## Ta replacing Cu at the (101)[010] STGB in θ-CuAl2, one solute atom per 0.92 nm²
DFT-r2SCAN results
remark: not checked against measurements; a lower structure of the clean boundary exists; the solute relaxes over 1 Å off that site
segregation energy at the most stable site, relative to a substitutional site in bulk CuAl2 (negative = favorable segregation): -0.72 eV